Calculated properties

AlYO3 (Pnma, No. 62), Pb_Al, 1 in 8 by DFT-r2SCAN → total magnetization of the cell 1 μB, largest single-site spin moment (m_max) 0.220 μB
Pt2Ga2Al (P-3m1), (0001) surface, 10.3 Å film by HSE12 (remark: doubtful: it includes the strain energy of another functional's geometry) → γ_surf 1.34 J m⁻²
Ru2YbSi2 (I4/mmm, No. 139), neutral V_Si, 25-atom cell, from the pure elements by BEEF-vdW → E_f 4.32 eV
AlFe2 (I41/amd, No. 141), (001) surface plane, 11.2 Å film by GAM → work function 4.36 eV
W5Cr3N8 (P3m1), Ti substituting for Cr (site 1 of 3), 16.7% Ti by DFT-r2SCAN → mean distance between the dopant and its 4 nearest neighbours 2.013 Å, per-atom volume change ΔV/V0 -0.316 %
YSeF (P4/nmm, No. 129), neutral V_F, 24-atom cell, from the pure elements by DFT-PBEsol → E_f 5.79 eV
Ag2Cu6Rh (Imm2, No. 44) by MACE-MPA-0 (machine-learned potential) → cell volume per atom 13.7 Å³/atom
Sn2Ir2Mg (P-3m1, No. 164) by DFT-r2SCAN → E_f -0.35 eV/atom
Ni6In2N (Fm-3m) by PBEsol+DMFT → maximum PM-phase persistent d-shell moment 0.071 μB, maximum instantaneous local moment of a d shell 1.025 μB, mass enhancement m*/m 1.471
RhPt2Cu4Ni (I4/mmm) by DFT-PBEsol → cell volume per atom 12.5 Å³/atom
ScZrZn3, (010) film, about 13 Å thick (on the ordered crystal's own axes), with Mg for the outermost Sc by DFT-PBEsol → work function 3.71 eV
CuYMg (Pbcm, No. 57), In_Mg, 1 in 8 by DFT-r2SCAN → substitution energy -0.88 eV
Ru7Ge2Si5 (P4/mmm, No. 123), Al_Si (site 2 of 3), 20% Al by HISS → DOS within ~0.4 eV of EF 0.143 states/eV per atom
Zn6TiZr5 (Cmmm, No. 65), (010) surface plane, 6.9 Å film by DFT-HSE06 → theoretical Eg 0.00 eV
NiCoB2 (C2/m, No. 12) by HSEsol+SOC → theoretical Eg 0.00 eV
TiCrIrZn (F-43m) by vdW-DF-cx+SOC → DOS within ~0.2 eV of EF 0.284 states/eV per atom, largest single-site spin moment (m_max) 2.863 μB, highest atom-resolved orbital moment mL in absolute value 0.048 μB
Sc2S3 (C2/c, No. 15), (010) surface plane, 5.4 Å film by r2SCAN+D3(BJ) → electron affinity (EA) 3.68 eV
Pd3Ni3Ge2Si (P31m), neutral N interstitial, 27-atom cell by DFT-PBEsol → DOS within ~0.4 eV of EF 0.329 states/eV per atom
WTa4C2N3 (Cm, No. 8) by mBEEF → DOS within ~0.4 eV of EF 0.318 states/eV per atom
K2SBrCl5 (I4mm, No. 107) by DFT-PBEsol → CBM effective mass 0.45 m_0
AuNiPt4 (P4/mmm, No. 123), neutral V_Ni, 24-atom cell by PBEsol+DMFT → maximum PM-phase persistent d-shell moment 0.316 μB, maximum instantaneous local moment of a d shell 1.049 μB
TaW3 (Immm), (010) surface, 4.5 Å film by DFT-HSE06 → DOS within ~0.2 eV of EF 0.841 states/eV per atom
Ga2SSeTe (Cm, No. 8), (010) surface plane, 7.8 Å film by MS1 (remark: doubtful: it includes the strain energy of another functional's geometry) → γ_surf 0.25 J m⁻²
MgZn4Se4Te (Imm2), (010) surface, 6.1 Å film by r2SCAN+D3(BJ)-ATM (remark: doubtful: it includes the strain energy of another functional's geometry) → γ_surf 0.54 J m⁻²
PtZrSSe3 (Pm, No. 6), 2D sheet, 1 layer by HSE06+D3 (remark: doubtful) → electron affinity (EA) 4.56 eV
SnZn5Sc6 (Cmmm, No. 65), (010) surface plane, 21.3 Å film by r2SCAN+rVV10 → theoretical Eg 0.00 eV
ScCu4Ga3O8 (P2/m), neutral O vacancy (site 2 of 4), 32-atom cell, from the pure elements by r2SCAN+rVV10 (remark: doubtful: it includes the strain energy of another functional's geometry) → E_f 5.20 eV
Rb2N3I (P4/mbm, No. 127), Se_N (5-fold site), 1 in 12 by SevenNet-0 (machine-learned potential) → substitution energy 0.61 eV
Sn2Ni3CuAu (Cm, No. 8) by DFT-r2SCAN → cell volume per atom 15.7 Å³/atom
ordered W0.4Mo0.6 (I4/mmm, No. 139) by DFT-r2SCAN → theoretical Eg 0.00 eV
Al4Pt3IrY2 (P-4m2, No. 115), neutral V_Y, 40-atom cell by DFT-r2SCAN → DOS within ~0.4 eV of EF 0.505 states/eV per atom
Ni2Fe7 (P-3m1, No. 164), (0001) surface plane, 21.9 Å film by r2SCAN-L → work function 3.91 eV